| Formula | experiment | Theory | Surface energy per unit area [J m-2] |
|---|---|---|---|
| zinc-blende InP(1 1 0) slab | surface energy = 0.86 J/m² ((110) face, fracture surface energy) | r2SCAN+rVV10 | 0.85 |